Computed values

* pristine (-111) facet of m-ZrO2, surface Zr atom (bonded to 6 O and H; 0.9 Å below the adsorbate-free surface's top heavy atom) beside intact adsorbed SiH2Cl2, areal coverage of 0.75 per square nanometer: r²SCAN ΔSCF on r²SCAN+rVV10 geometries (remark: its lab check passed, but had no case like this; at best metastable, as a reacted form is lower; less sure for a transition metal in a compound) core-level Zr 3d5/2 binding-energy shift (relative to the substrate's own line) -0.04 eV, initial-state part of the Zr 3d5/2 shift (relative to the substrate's own line) -0.02 eV, final-state (screening) part of the Zr 3d5/2 shift (relative to the substrate's own line) -0.02 eV